Calculated properties

Q: What does PBEsol give for Mg4La2ZnHg3 (No. 38)?
A: The mean distance from Hg to its 5 nearest neighbours is 2.811 Å.